Formula	Symmetry	Case	Theory	Remark	Surface energy σ [J/m^2]
MoRuGe (210) surface	F4̄3m	-	r²SCAN	-	2.3
ZrNb₁₃N (111) surface	P4/mmm	-	r²SCAN	-	2.3
ZrRuTe (111) surface	F4̄3m	-	r2SCAN+rVV10	may be polar	1.8
Rb2Pt	Fm-3m	(110) surface	r²SCAN	-	0.2